{"compound": "MgInCl5", "space_group": "Immm", "method": "SevenNet-l3i5 (machine-learned potential)", "incompressibility [GPa]": 27}
{"compound": "ZrTiSi3", "space_group": "Cmmm", "method": "PET-OMat-S (machine-learned potential)", "incompressibility [GPa]": 111}
{"compound": "CsLi2Br3", "space_group": "P-4m2", "method": "SevenNet-0 (machine-learned potential)", "incompressibility [GPa]": 16}
{"compound": "CrVO4-type GaPO4", "method": "SevenNet-l3i5+D3(BJ) (machine-learned potential)", "incompressibility [GPa]": 110}
{"compound": "Ta5VCoSb", "space_group": "Pmm2", "method": "DFT-PBEsol", "incompressibility [GPa]": 204}
{"compound": "Ta3Nb3In2", "space_group": "I4mm", "method": "MACE-MPA-0 (machine-learned potential)", "incompressibility [GPa]": 143}
{"compound": "CoPt2Pd2", "space_group": "I4/mmm", "method": "DFT-PBEsol", "incompressibility [GPa]": 238}
{"compound": "Pd3Au8", "space_group": "C2/m", "method": "SevenNet-0 (machine-learned potential)", "incompressibility [GPa]": 143}
{"compound": "Mg3Pt3Cu2", "space_group": "Immm", "method": "PET-OMat-S (machine-learned potential)", "incompressibility [GPa]": 123}
{"compound": "CaYCo2Si", "space_group": "Imm2", "system": "on the lattice of CaYCo2Ga", "method": "MACE-MPA-0 (machine-learned potential)", "incompressibility [GPa]": 62}
{"compound": "Lu5Ru4In", "space_group": "P4/mmm", "method": "DFT-PBEsol", "incompressibility [GPa]": 110}
{"compound": "LaOH", "space_group": "R-3m", "method": "MACE-MPA-0 (machine-learned potential)", "incompressibility [GPa]": 81}